Calculated properties

Formula & Symmetry & Theory & Remark & E$_{form}$ [eV atom⁻¹] & lab value \\
\hline
tetragonal WMoGe$_{2}$Si$_{2}$ & P4mm & MACE-MPA-0 (machine-learned potential) & - & -0.22 & - \\
rhombohedral NaNSiO & R3m & r²SCAN & doubtful & -0.69 & - \\
rhombohedral InBPSb & R3m & r²SCAN+rVV10 & - & 0.04 & - \\
trigonal HgS & P3$_{1}$21 & PBEsol & - & -0.06 & formation enthalpy = -58.2 kJ/mol, or -0.302 eV/atom (298 K, red form) \\
rocksalt SrO & - & r²SCAN+D3(BJ) & - & -3.08 & formation enthalpy = -592 kJ/mol (NaCl type, 298 K) \\
tetragonal YNi$_{2}$B$_{2}$C & I4/mmm & PBEsol & - & -0.56 & - \\
beta-CoAl & - & r²SCAN & - & -0.55 & formation enthalpy = -26.4 kcal/mol (CsCl type) \\
TiSiC2 & P-4m2 & LDA & - & -0.01 & - \\
tetragonal Nb$_{2}$W$_{2}$CN & P4mm & PET-MAD-S 1.6 (machine-learned potential) & - & -0.61 & - \\
IrCuAl2 & P4/mmm & PBEsol & - & -0.58 & - \\
chalcopyrite AgGaTe$_{2}$ & - & PBEsol & - & -0.23 & formation enthalpy = -140.2 kJ/mol, or -0.3633 eV/atom \\
GaBP2 & P3m1 & LDA & - & -0.13 & - \\
hexagonal NbMo$_{3}$N$_{4}$ & P$\bar{6}$m2 & PBEsol & - & -0.77 & - \\
Al4Sb3As & P-43m & MS2 & doubtful: it includes the strain energy of another functional's geometry & -0.30 & - \\
cubic ordered LiI$_{0.25}$Cl$_{0.75}$ & Pm$\bar{3}$m & rev-vdW-DF2 & doubtful: it includes the strain energy of another functional's geometry & -1.80 & - \\
hexagonal CsSnAs & P6$_{3}$mc & PET-MAD-S 1.6 (machine-learned potential) & - & -0.49 & - \\
hexagonal TiWTaC & P$\bar{6}$m2 & PET-OMAD-S (machine-learned potential) & - & -0.30 & - \\
hexagonal ZrTaCu$_{2}$ & P$\bar{6}$m2 & r²SCAN+SOC & - & 0.28 & - \\
orthorhombic Sr$_{2}$PdO$_{3}$ & Immm & PBEsol & - & -2.16 & - \\
trigonal HfV$_{2}$N$_{3}$ & P$\bar{3}$m1 & SevenNet-0 (machine-learned potential) & - & -1.26 & - \\
trigonal IrRhPt$_{2}$ & P3m1 & PET-OMat-S (machine-learned potential) & - & 0.02 & - \\
MgHgSe2 & R3m & PBE & - & -0.71 & - \\
cubic YPt$_{2}$Sn & Fm$\bar{3}$m & LDA & - & -0.90 & - \\
trigonal TaAlN$_{2}$ & P3m1 & PBEsol & - & -0.96 & - \\
CdZnS2 & P3m1 & PBEsol & - & -0.69 & - \\
Ti2VCN2 & P3m1 & PET-MAD-S 1.6 (machine-learned potential) & - & -1.49 & - \\
TaNbIr6 & Fm-3m & PBEsol & - & -0.66 & - \\
MgBe2P2 & P-3m1 & optB88-vdW & - & -0.58 & - \\
rhombohedral Mg$_{2}$Ni$_{3}$B & R$\bar{3}$m & PBEsol & - & -0.22 & - \\
MgAgAs-type YAuPb & - & PBEsol & - & -0.74 & - \\
hexagonal SiC & P6$_{3}$/mmc & LDA & - & 0.47 & SiC (3C, F-43m): formation enthalpy = -62.7 kJ/mol, or -0.325 eV/atom (298 K) \\
monoclinic ordered MgTe$_{0.75}$Se$_{0.25}$ & Cm & PBEsol & - & -0.91 & - \\